DFT results

| Crystal | Space group | Case | Functional | Electron affinity (EA) [eV] |
|---|---|---|---|---|
| Pb3S2Se | I4/mmm | (110) surface, 6.1 Å film | PBE | 3.03 |